First-principles data

DD-PBE0 + transition-state theory with r2SCAN prefactors predicts that interstitial molecular H2 in low-density amorphous InGaZnO4 (ρ = 5.53 g/cm³) (mean over near-void sites) (remark: a learned potential made the glass; not checked against measurements) has a log10 of the lowest-barrier hop's rate per second (charge 0, H2 moves to another place, at 100 °C) of 3.5, a log10 of the lowest-barrier hop's rate per second (charge 0, H2 moves to another place, at 250 °C) of 5.9 and a log10 of the lowest-barrier hop's rate per second (charge 0, H2 moves to another place, at 400 °C) of 7.2.